Simulation summary

Calculations on tetragonal BaMn₂Sb₂ [I4/mmm] with r2SCAN+rVV10 yield a calculated density of 5.89 g/cm3, an energy relative to competing phases of -83 meV per atom and a cohesive energy of 3.68 eV atom⁻¹.

Calculations on tetragonal Cu₂O₂(SeO₄) [P4₂/mcm] with r2SCAN+rVV10 yield a net magnetization of 0.22 Bohr magnetons per atom.

With r2SCAN meta-GGA, we obtain for monoclinic Zr₂GeO₆ [P2/c] a calculated density of 6.00 g/cm3, an energy relative to competing phases of 40 meV per atom and a cohesive energy of 6.66 eV atom⁻¹.

With r2SCAN meta-GGA, we obtain for rhombohedral HgGaTe₂ [R3̄m] a modulus of rigidity of 23 GPa and a modulus of elasticity in tension of 61 GPa.

Calculations on NaSbO3 [Ima2] with DD-RSH-CAM with spin-orbit coupling yield a calculated lowest direct band-to-band transition energy minus band gap in DD-RSH-CAM of 0.35 eV.

With r2SCAN meta-GGA, we obtain for trigonal Sr₃Au₂O₄ [P3̄m1] a net magnetization of 0.00 Bohr magnetons per atom.

With optB86b-vdW, we obtain for triclinic SbBrCl₃ [P1] a calculated band gap of 1.09 eV.

With r2SCAN meta-GGA, we obtain for orthorhombic Li₂La₂Ge₃ [Cmcm] a calculated density of 5.56 g/cm3, an energy relative to competing phases of -14 meV per atom, a cohesive energy of 4.05 eV atom⁻¹ and a Fermi-level density of states of 0.16 per eV per atom.

Calculations on calcium ferrite-type MgAl2O4 [Pnma] with HSE06 hybrid DFT yield a calculated band gap of 7.14 eV.

With r2SCAN+U, we obtain for triclinic InRhTiO₅ [P1̄] a net magnetization of 0.00 Bohr magnetons per atom.

Calculations on triclinic Co₂NbMoS₆ [P1] with r2SCAN+rVV10 yield an average volume per atom of 16.3 Å3/atom.

Calculations on orthorhombic YPdRuO₅ [Pbam] with HSE06 hybrid DFT yield a calculated min. direct gap of 0.61 eV and a calculated density of 6.54 g/cm3.

With r2SCAN+rVV10, we obtain for trigonal AlZrMoS₅ [P3] an average volume per atom of 20.1 Å3/atom.

With HSE06 hybrid DFT, we obtain for rhombohedral Ba₂(VO)₃(PF₆)F₁₂ [R32] a heat of formation of -3.08 eV atom⁻¹.

With DFT (PBEsol), we obtain for cubic Ni₂AlSi [Fm3̄m] a modulus of rigidity of 62.4 GPa and a modulus of elasticity in tension of 169 GPa.

With r2SCAN+U+rVV10, we obtain for monoclinic FeBrCl₂ [C2/c] a heat of formation of -0.85 eV atom⁻¹.